Simulation summary

When Ti on Si's site next to interstitial O in 4H-SiC (P63mc) (4H polytype, charge +1, spin 1/2, on the quasi-cubic site of Si, about Cs symmetry, nucleus: Si with 1 O at 1.69 Å and 3 C at 1.83 to 1.86 Å, 2.67 Å from the atom with the most spin) is calculated with HSE06 (remark: the isotropic part lacks core polarization), the isotropic ²⁹Si hyperfine parameter A_iso is -20.2 MHz and the b(²⁹Si) (A∥ = a + 2b) is -3.93 MHz. When a nearest-neighbor Sb_Si–Se_Si pair in Si (charge 0, spin 1/2, about C3v symmetry, nucleus: Si with 4 Si at 2.36 Å, 5.8 Å from the atom with the most spin, mean of 6 alike) is calculated with HSE06 (remark: probably depends on the cell's size; the isotropic part lacks core polarization), the isotropic ²⁹Si hyperfine parameter A_iso is -20.9 MHz and the b(²⁹Si) (A∥ = a + 2b) is -0.44 MHz.